Computed values

Y2Mn2Ga2Ge (space group C2/m) was studied in PET-OMat-S (machine-learned potential), where its bulk modulus B<sub>0</sub> equals 75 GPa.
Within MACE-MPA-0 (machine-learned potential), HgGa<sub>4</sub>P<sub>4</sub>Te (space group R3m, no. 160) is found to have a bulk modulus B<sub>0</sub> of 68 GPa.
tetragonal Ba₂RuHgN (space group P4/mmm, #123) was studied in DFT-HSE06, where its bulk modulus B<sub>0</sub> equals 60 GPa.
RbLi2AsCl6 (space group R-3) was studied in DFT-PBEsol, where its bulk modulus B<sub>0</sub> equals 16 GPa.
Within DFT-r2SCAN, Rb<sub>2</sub>MgCdF<sub>6</sub> (space group Fm-3m, no. 225) is found to have a bulk modulus B<sub>0</sub> of 73 GPa.
Within r²SCAN+rVV10, Ca<sub>2</sub>MnI<sub>6</sub> (space group R-3, no. 148) is found to have a bulk modulus B<sub>0</sub> of 15 GPa.
Rn (space group Fm-3m) (started as fcc) was studied in BEEF-vdW, where its bulk modulus B<sub>0</sub> equals 3 GPa.
Within PET-OMAD-S (machine-learned potential), HgMg2Te3 (space group Imm2) is found to have a bulk modulus B<sub>0</sub> of 38 GPa.
Within DFT-PBEsol, Sr<sub>4</sub>Ni<sub>3</sub>As (space group Pmm2, no. 25) is found to have a bulk modulus B<sub>0</sub> of 38 GPa.
Within vdW-DF-cx, Ba4SbTe2Cl (space group I4/mmm) is found to have a bulk modulus B<sub>0</sub> of 32 GPa.
HgZn<sub>3</sub>Se<sub>4</sub> (space group I-42m, no. 121) was studied in DFT-PBEsol, where its bulk modulus B<sub>0</sub> equals 61 GPa.
Within PET-MAD-S 1.6 (machine-learned potential), Sc<sub>2</sub>AuAl<sub>3</sub> (space group P3m1, no. 156) is found to have a bulk modulus B<sub>0</sub> of 80 GPa.
SnSi<sub>4</sub>O<sub>9</sub> (space group C2, no. 5) was studied in MACE-MPA-0 (machine-learned potential), where its bulk modulus B<sub>0</sub> equals 110 GPa.
La<sub>2</sub>GaTe (space group R-3m, no. 166) was studied in DFT-HSE06, where its bulk modulus B<sub>0</sub> equals 53 GPa.
Within DFT-r2SCAN, HfFeAuSi<sub>2</sub> (space group I-4m2, no. 119) is found to have a bulk modulus B<sub>0</sub> of 186 GPa.
SiAl<sub>2</sub>C (space group R-3m, no. 166) was studied in DFT-PBEsol, where its bulk modulus B<sub>0</sub> equals 123 GPa.